First-principles data

Within RPBE//r2SCAN+rVV10, the reaction C2H3O2* + H2O → AcOH + OH* at a full inhibitor layer of acetic acid (bound by AcOH → C2H3O2* + ½ H2; 5.6 per nm²) on clean TiN(100) (slab cell with a surface area of 1.78 nm²) (remark: r2SCAN+rVV10 missed its lab check on layers' densities and losses; a higher saddle may lie on the way; the saddle may be that of another motion; the top comes before the co-reactant splits) is found to have an activation barrier from the adsorbed state of 1.42 eV and a ΔE‡ relative to the separated reactants of 1.31 eV. Within r2SCAN+rVV10, the reaction MoCp2H2 → MoH(C5H5)2* + H* (MoCp2H2 = bis(cyclopentadienyl)dihydridomolybdenum) on bare W(110) (1.13 nm² cell) (remark: this method missed its lab check on barriers; the adsorbed molecule has a nearly broken bond) is found to have an activation barrier from the adsorbed state of 0.40 eV. The reaction CH3* + H* → CH4(g) (recombinative desorption) at the two atoms of one dimer (Si-CH3 and Si-H) on otherwise hydrogen-terminated Si(001) 2x1 surface (lateral cell area of 2.36 nm²) was studied in HSE06-D3(BJ)//r2SCAN+rVV10 with a CCSD(T) cluster correction (remark: r2SCAN+rVV10 missed its lab check on barriers), where its reaction barrier equals 3.15 eV and its E$_b$,rev referenced to the adsorbed products equals 1.34 eV. The reaction Si-O + HF → Si-F + H-O of one molecule with one Si-O bond in amorphous phase of SiO$_2$ (for the bond with the lowest-lying transition state identified) was studied in PBE0-D3(BJ) on r2SCAN+rVV10 geometries (remark: barely checked against measurements; a learned potential made the glass; probably about 0.2 eV too low, to judge by coupled cluster on molecules), where its E$_{TS}$ − E(lowest state of the molecule beside the bond) equals 0.89 eV. Within r2SCAN+rVV10, the reaction O-H* + Mo(C6H6)2 → O-Mo(C6H6)(C6H6·H)* on β-Si$_3$N$_4$(0001) slab carrying 6.0 OH and 6.0 NH surface groups per nm² (slab cell with a surface area of 1.50 nm²) (remark: this method missed its lab check on barriers; a lower path may exist; the slab has a lower form) is found to have an activation barrier from the adsorbed state of 1.58 eV. Within HSE06-D3(BJ)//r2SCAN+rVV10, the reaction PH3(g) → PH2* + H* (dissociative adsorption) at the two atoms of one dimer (bare Ge and bare Ge) on otherwise hydrogen-terminated Ge(001) 2x1 surface (lateral cell area of 2.56 nm²) (remark: r2SCAN+rVV10 missed its lab check on barriers) is found to have an activation energy from the adsorbed state of 0.86 eV, a ΔE$_{TS}$ with reactants at infinite separation as reference of -0.21 eV and an energy barrier of the reverse step of 1.58 eV. Within rev-vdW-DF2//r2SCAN+rVV10, the etch step *RuCl + *Cl → RuCl2(g) (the Ru is an adatom, and takes Cl from the terrace) on Cl-covered Ru(0001) (6.0 Cl atoms per nm² on the terrace) (A = 1.01 nm² per surface cell) (remark: not checked against measurements; its electronic state is in doubt) is found to have an activation energy E$_a$ of 0.18 eV and a reverse barrier height referenced to the adsorbed products of 0.09 eV. The reaction N-H* + ZnEt2 → N-ZnEt* + C2H6 (first ligand exchange) on AlN(10-10) with full NH$_2$ coverage of the surface Al sites and full H coverage of the surface N sites (one per site) (lateral cell area of 0.93 nm²) was studied in ωB97M-V//r2SCAN+rVV10 (remark: r2SCAN+rVV10 missed its lab check on barriers), where its activation energy from the adsorbed state equals 0.71 eV, its ΔE$_{TS}$ with reactants at infinite separation as reference equals -0.06 eV, its E$_b$,rev referenced to the adsorbed products equals 1.78 eV and its E$_a$,overall incl. desorption (largest energy increase from any state to a later one) equals 0.71 eV. The reaction SiH3Cl(g) → SiH3* + Cl* (dissociative adsorption; SiH3 goes to the Ge atom and Cl to the Si atom) at the two atoms of one dimer (bare Si and bare Ge) on otherwise hydrogen-terminated Si(001) 2x1 surface (lateral cell area of 2.36 nm²) was studied in ωB97M-V//r2SCAN+rVV10 (remark: r2SCAN+rVV10 missed its lab check on barriers), where its activation energy from the adsorbed state equals 0.30 eV, its ΔE$_{TS}$ with reactants at infinite separation as reference equals -0.26 eV, its energy barrier of the reverse step equals 2.04 eV and its maximum uphill energy along the reaction pathway, from any state to any later one equals 0.30 eV. The reaction MoO2Cl2 → MoOCl2* + O* on clean Co(0001) surface (slab cell with a surface area of 0.84 nm²) was studied in RPBE//r2SCAN+rVV10 (remark: r2SCAN+rVV10 missed its lab check on barriers), where its activation barrier from the adsorbed state equals 0.69 eV and its ΔE‡ relative to the separated reactants equals 0.23 eV. The ligand transfer O* + NbCl5 → O-NbCl4* + Cl*, which hands Cl to a top Al atom (originally bonded to 3 O) on clean α-Al$_2$O$_3$(0001) surface (A = 1.37 nm² per surface cell) was studied in r2SCAN+rVV10 (remark: not checked against measurements; a higher saddle may lie on the way), where its activation energy from the adsorbed state equals 0.09 eV, its saddle-point energy relative to the separated reactants equals -2.92 eV, its E$_b$,rev equals 0.59 eV and its effective activation energy E$_a$,eff (largest uphill climb from any state to a later one) equals 0.09 eV. Within r2SCAN+rVV10, the reaction Hf-O + H2 → Hf-H + H-O of one molecule with one Hf-O bond in amorphous HfO2 (at the bond with the lowest transition state found) (remark: barely checked against measurements; a learned potential made the glass; probably about 0.2 eV too low, to judge by coupled cluster on molecules; the search is unsure in glasses with a metal; the attacked bond doesn't fully break; a higher saddle may lie on the way) is found to have an E$_{TS}$ − E(lowest state of the molecule beside the bond) of 0.65 eV. The reaction Mo(NMe2)4 → Mo(NMe2)3* + NMe2* (Mo(NMe2)4 = tetrakis(dimethylamido)molybdenum) at a full inhibitor layer of aniline (bound by aniline → C6H6N* + ½ H2; 2.6 per nm²), less one molecule per cell, on bare Mo(110) (1.54 nm² cell) was studied in optB88-vdW//r2SCAN+rVV10 (remark: not checked against measurements; an unconfirmed saddle; its electronic state is in doubt), where its activation barrier from the adsorbed state equals 1.33 eV. The reaction Si-Si + H2 → Si-H + H-Si of one molecule with one Si-Si bond in hydrogenated amorphous silicon carbide (SiC:H) with 42% H (modelled as Si40C44H60) (at the bond with the lowest transition state found) was studied in rev-vdW-DF2 on r2SCAN+rVV10 geometries (remark: barely checked against measurements; the glass is a bond-switching model; probably about 0.2 eV too low, to judge by coupled cluster on molecules), where its E$_{TS}$ − E(lowest state of the molecule beside the bond) equals 1.44 eV. The reaction O-H* + SnI4 → O-SnI3* + HI (first ligand exchange) on hydroxylated wurtzite ZnO(0001) surface with a bridging OH density of 5.6 nm⁻² (lateral cell area of 1.08 nm²) was studied in ωB97M-V//r2SCAN+rVV10 (remark: r2SCAN+rVV10 missed its lab check on barriers; the polar slab has an unscreened field), where its activation barrier relative to an intermediate equals 2.47 eV, its ΔE$_{TS}$ with reactants at infinite separation as reference equals -0.99 eV, its reverse activation barrier with an intermediate as starting state equals 1.01 eV and its E$_a$,overall incl. desorption (largest energy increase from any state to a later one) equals 2.47 eV. The reaction Si(nPr)(OMe)3 → C6H15O3Si* + H* (by C-H scission; Si(nPr)(OMe)3 = trimethoxy(propyl)silane) on clean Pt(111) surface (slab cell with a surface area of 1.07 nm²) was studied in rev-vdW-DF2//r2SCAN+rVV10 (remark: r2SCAN+rVV10 missed its lab check on barriers; its electronic state is in doubt), where its activation barrier from the adsorbed state equals 0.82 eV and its ΔE‡ relative to the separated reactants equals -0.26 eV.